Computed values

Compound & Symmetry & Functional & Remark & E_f [eV/atom] \\
\hline
rhombohedral Ni2SrGe & R-3m & OFR2 & doubtful: it includes the strain energy of another functional's geometry & -0.42 \\
trigonal Zn2PtY3 & P-3m1 & DFT (r2SCAN) & - & -0.72 \\